Ca6Mg2CuAg3 [I4mm] was studied in AM05 (remark: doubtful: it includes the strain energy of another functional's geometry), where its energy of mixing ΔE_mix (reference states: Ca3MgAg2 and Ca3MgCu2, both in space group P4/mmm) equals 3.952 meV atom⁻¹.